Simulation summary

r2SCAN+D3(BJ)-ATM gives a sheet of Mo2S3Se (space group Pmc21) (4 layers) a cleaving energy of 0.35 J/m².

rVV10 predicts that a sheet of CaTlI3 (space group P21/m) (1 layer) has a cleaving energy of 0.28 J/m².

r2SCAN+rVV10 gives a nanosheet of MoSTe (space group Imm2, no. 44) (layer number N = 1) a cleaving energy of 0.34 J/m².

MACE-MPA-0+D3(BJ) (machine-learned potential) predicts that a nanosheet of Ca2SCl2 (space group R-3m, no. 166) (N = 3 layers) has a cleaving energy of 0.22 J/m².

rev-vdW-DF2 gives a nanosheet of Cu2MoCl6 (space group R-3, no. 148) (layer number N = 1) a cleaving energy of 0.27 J/m².

HSE06+D3 gives a sheet of TiSnS3Se (space group Pm) (2 layers) a cleaving energy of 0.25 J/m².

rVV10 gives a nanosheet of Hf2Ti2Se5Te3 (space group Pm, no. 6) (layer number N = 1) a cleaving energy of 0.39 J/m².

rVV10 gives a nanosheet of Ti2Sn3S6Se4 (space group C2/m, no. 12) (layer number N = 1) a cleaving energy of 0.35 J/m².

HSE06+D3 predicts that a nanosheet of ZrF4 (space group Ccce, no. 68) (N = 2 layers) has a cleaving energy of 0.20 J/m².

LDA gives a sheet of Ni3GeTe2 (space group P63/mmc) (1 layer) a cleaving energy of 0.38 J/m².

HSE06+D3 predicts that a sheet of Al2B4N5P (space group R3) (1 layer) has a cleaving energy of 0.36 J/m².

r2SCAN+rVV10 predicts that a nanosheet of InSbS4 (space group P2/m, no. 10) (N = 3 layers) has a cleaving energy of 0.29 J/m².

PET-OMat-S+D3(BJ) (machine-learned potential) predicts that a nanosheet of PtTeSe4 (space group P-1, no. 2) (N = 2 layers) has a cleaving energy of 0.47 J/m².

PET-OMat-S+D3(BJ) (machine-learned potential) predicts that a nanosheet of W2Mo3S9Se (space group Cm, no. 8) (layer number N = 1) has a cleaving energy of 0.50 J/m².

r2SCAN+rVV10 gives a nanosheet of RuTlOCl4 (space group C2/m, no. 12) (layer number N = 1) (remark: doubtful) a cleaving energy of 0.32 J/m².

r2SCAN+D3(BJ) predicts that a nanosheet of Hf2TiSe4Te2 (space group C2/m, no. 12) (N = 2 layers) has a cleaving energy of 0.37 J/m².

rVV10 predicts that a nanosheet of Li2PtBr6 (space group P-31m, no. 162) (N = 2 layers) has a cleaving energy of 0.25 J/m².

r2SCAN+D3(BJ) predicts that a sheet of orthorhombic CuGeO3 (space group Pmma) (2 layers) (remark: not the ground state) has a cleaving energy of 0.78 J/m².

rVV10 gives a nanosheet of MoVPt2Se8 (space group P2, no. 3) (N = 2 layers) a cleaving energy of 0.44 J/m².

r2SCAN+rVV10 gives a nanosheet of CrGaSe3 (space group P2_1/m, no. 11) (N = 2 layers) a cleaving energy of 0.26 J/m².

rVV10 gives a nanosheet of GaS2 (space group P-1, no. 2) (N = 3 layers) a cleaving energy of 0.36 J/m².

rev-vdW-DF2 predicts that a nanosheet of ZnIn2S4 (space group P6_3mc, no. 186) (layer number N = 1) has a cleaving energy of 0.49 J/m².

r2SCAN+D3(BJ)+SOC predicts that a nanosheet of TaWS4 (space group Pmmn, no. 59) (layer number N = 1) has a cleaving energy of 0.47 J/m².

PET-OMat-S+D3(BJ) (machine-learned potential) predicts that a nanosheet of ZrS2 (space group R-3m, no. 166) (N = 2 layers) has a cleaving energy of 0.43 J/m².